formula; symmetry; functional; result
Ba2CuO6U; I4/m; r2SCAN; "mean phonon frequency (Ba) 93 cm-1; mean phonon frequency (Cu) 199 cm-1; mean phonon frequency (U) 170 cm-1; mean phonon frequency (O) 343 cm-1"
Li2PtO3; C2/m; r2SCAN; "mean phonon frequency (Li) 313 cm-1; mean phonon frequency (Pt) 201 cm-1; mean phonon frequency (O) 456 cm-1"
SnVO2; C2/m; r2SCAN+U; "mean phonon frequency (Sn) 106 cm-1; mean phonon frequency (V) 272 cm-1; mean phonon frequency (O) 401 cm-1"
monoclinic Cl3Cr; -; r2SCAN+U+rVV10; "mean phonon frequency (Cr) 253 cm-1; mean phonon frequency (Cl) 207 cm-1"